When the (001) Hf₂Zn₃ surface [Cmcm, orthorhombic] (d_slab = 8.4 Å) is calculated with HISS, the calculated E_gap is 0.00 eV. When Co substituting for Cu (CoCu) in AgCuIn₄ [Fmmm, orthorhombic] (sublattice concentration 1/4) is calculated with LDA, the near-Fermi-level density of states (DOS, window half-width ≈ 0.4 eV) is 0.436 states/eV per atom. When TiSiGe [Pm, monoclinic] is calculated with PBEsol, the θ_D from the mean sound velocity is 565.0 K. When Cs2HgSnTe4 [I-42m] is calculated with r2SCAN, the m_e* is 0.35 mₑ. We ran r2SCAN+SOC on the (100) surface of LaYBi [P4/nmm] (9.2 Å film) and found that its near-Fermi-level density of states (DOS, window half-width ≈ 0.2 eV) is 1.253 states/eV per atom. We ran PBEsol on a (001) surface slab of La₃Ag₂Al₄ (ca. 8 Å thick, in the ordered crystal's own setting, outermost Al sites occupied by Mg) and found that its vacuum work function is 3.32 eV. When the (100) La₂Fe₂O₃S₂ surface [I4/mmm, tetragonal] (d_slab = 3.9 Å) is calculated with r2SCAN, the specific surface energy is 0.83 J/m². When the (311) facet of palladium (Pd) [Fm3̄m, cubic] (d_slab = 3.5 Å) is calculated with r2SCAN+SOC, the vacuum work function is 4.72 eV. When Pd (Fm-3m) is measured, the work function is 5 eV (polycrystal, preferred literature value). When Lu substituting for Sc (LuSc) (next to 4 Cu, 7 Ga and 4 Sc) in Sc₃Cu₂Ga₃ [Cmcm, orthorhombic] (sublattice concentration 1/18) is calculated with PBEsol, the ΔE_sub is 0.06 eV. When Ge3Bi2S6 [R3m] is calculated with OFR2, the near-Fermi-level density of states (DOS, window half-width ≈ 0.4 eV) is 0.186 states/eV per atom. When the (100) surface of Cs5F4Cl [C2/m] (12.5 Å film) is calculated with r2SCAN+SOC, the E_vac − E_VBM is 4.81 eV. We ran HSE06 on Ca2Ir4ZnGa3 [P-4m2] and found that its ΔH_f is -0.57 eV/atom. We ran HSE06 on MgNi₂P₂ [I4/mmm, tetragonal] (remark: doubtful: it includes the strain energy of another functional's geometry) and found that its ΔH_f is -0.61 eV/atom. We ran PBEsol on Rh₃Ga₂Al₂ [R3̄m, rhombohedral] and found that its near-Fermi-level density of states (DOS, window half-width ≈ 0.2 eV) is 0.476 states/eV per atom, its G_VRH is 47.56 GPa, its VRH Young's modulus is 130.6 GPa, its C11 is 277.9 GPa, its C12 is 125.4 GPa and its C13 is 111.7 GPa. When a neutral vacancy on the Se sublattice (VSe) (site 3 of 5) in SnPt₂SSe₅ [P3m1, trigonal] (36 atoms per supercell) is calculated with r2SCAN+D3(BJ), the mean outward NN displacement Δr around the defect is -0.017 Å and the largest atomic shift in the host crystal is 0.672 Å. When Lu substituting for Nb (LuNb) (next to 5 Au and 9 Nb) in Nb₃Au₂ [I4/mmm, tetragonal] (sublattice concentration 1/15) is calculated with r2SCAN+SOC, the near-Fermi-level density of states (DOS, window half-width ≈ 0.4 eV) is 0.661 states/eV per atom. When Ni substituting for Rh (NiRh) in CaAgRhH₆ [F4̄3m, cubic] (sublattice concentration 1/4) is calculated with HSE06, the ΔE_sub is 2.85 eV. When Cu substituting for Pt (CuPt) (next to 12 Pt) in MgPt₇ [Fm3̄m, cubic] (sublattice concentration 1/28) is calculated with r2SCAN, the ΔE_sub is -0.05 eV. We ran r2SCAN on Li substituting for Si in Al2SiO5 [Pnnm] (1 in 4) and found that its ΔE_sub is 10.26 eV. We ran HSE06 on the (112̄0) Cs₂KI₃ surface [P3̄m1, trigonal] (d_slab = 10.5 Å) and found that its calculated lowest direct band-gap energy E_dir is 4.421 eV. We ran r2SCAN on Co₂Ga₃Sn [Fmm2, orthorhombic] and found that its D_calc is 7.970 g/cm3, its average nearest-neighbor distance ⟨d_NN⟩ is 2.479 Å, its length of lattice vector a is 5.242 Å, its b lattice parameter is 8.700 Å, its unit-cell parameter c is 8.147 Å and its mean nearest-neighbour (NN) distance of tin for a coordination number of 15 is 3.034 Å. We ran PET-OMat-S (machine-learned potential) on Sb substituting for Al (SbAl) in Cu2Sb-type manganese aluminum germanide [P4/nmm, tetragonal] (sublattice concentration 1/8) and found that its ΔE_sub is 1.46 eV. When W substituting for Co in Mn2CoAl [F-43m] (1 in 8) is calculated with r2SCAN (remark: doubtful), the ΔE_sub is 1.02 eV. When Nb₃AlC [Cmcm, orthorhombic] is calculated with PBEsol, the near-Fermi-level density of states (DOS, window half-width ≈ 0.4 eV) is 0.465 states/eV per atom. We ran vdW-DF-cx on Cd₃S₂Te [Fdd2, orthorhombic] and found that its calculated largest energy gap near the Fermi level is 0.781 eV and its calculated energy separation between the highest filled and lowest empty states is 0.781 eV. When Sb substituting for Ge (SbGe) (site 1 of 2) in Si₃CGe₂ [P3m1, trigonal] (sublattice concentration 1/8) is calculated with r2SCAN, the ΔE_sub is 1.20 eV. When the (112̄0) TlCoBiCl₆ surface [P312, trigonal] (d_slab = 13.4 Å) is calculated with PBEsol, the EA is 5.31 eV. We ran PBEsol on the (100) surface of La2SnO [P4/nmm] (9.4 Å film) and found that its specific surface energy is 0.97 J/m². When neutral interstitial H (Hᵢ) in YAgZrS₄ [Imma, orthorhombic] (28 atoms per supercell) is calculated with PBEsol, the calculated largest energy gap near the Fermi level is 0.511 eV and the calculated energy separation between the highest filled and lowest empty states is 0.000 eV. We ran HSE06 on the (110) Co₂Pd₃Ni₄ surface [C2/m, monoclinic] (d_slab = 10.2 Å) and found that its vacuum work function is 4.30 eV. We ran PBEsol on the (100) HfSnSe₂Te₂ surface [C2/m, monoclinic] (d_slab = 6.2 Å) and found that its near-Fermi-level density of states (DOS, window half-width ≈ 0.2 eV) is 0.274 states/eV per atom. When NbRuNiAl [F-43m] is calculated with PBEsol (remark: without LO-TO splitting), the ω_max(Γ) is 299 cm⁻¹.